Calculated properties

formula	system	functional	remark	result
reaction AlH(Cp)* → AlH* + (Cp)* on Al/Sc-terminated Al3Sc(111)	-	rev-vdW-DF2	-	Al-C separation at the saddle point for the dissociating bond 2.35 Å; magnitude of the imaginary vibrational wavenumber at the saddle point, slab kept rigid 61 cm⁻¹; net Bader charge of the adsorbate at the transition state -0.44 e; zero-point energy correction to the forward activation energy -0.06 eV
Al(CH3)2Cl* fragmentation step giving Al(CH3)Cl* + CH3* on a CoAl(110) slab with an Al/Co mixed termination	-	rev-vdW-DF2	it probably has a faster way to split	Al-C separation at the saddle point for the dissociating bond 2.27 Å; magnitude of the imaginary vibrational wavenumber at the saddle point, slab kept rigid 89 cm⁻¹; net Bader charge of the adsorbate at the transition state -0.10 e; zero-point energy correction to the forward activation energy -0.03 eV
the reaction Al(C2H5)3* → Al(C2H5)2* + C2H5* on Al/Ni-terminated NiAl(110) precovered with 6.4 CO per nm²	0.94 nm² cell	rev-vdW-DF2	the saddle has no imaginary mode on a rigid slab	Al-C separation at the saddle point for the dissociating bond 2.94 Å; net Bader charge of the adsorbate at the transition state 0.30 e; zero-point energy correction to the forward activation energy 0.05 eV
reaction AlH2(EtCp)* → AlH2* + (EtCp)* on Al-terminated RuAl(100)	-	rev-vdW-DF2	-	Al-C separation at the saddle point for the dissociating bond 2.73 Å; magnitude of the imaginary vibrational wavenumber at the saddle point, slab kept rigid 64 cm⁻¹; net Bader charge of the adsorbate at the transition state -0.88 e; zero-point energy correction to the forward activation energy -0.09 eV